Ti4O3N2 (C2/m) was studied in DFT (r2SCAN), where its formation enthalpy equals -2.57 eV atom⁻¹.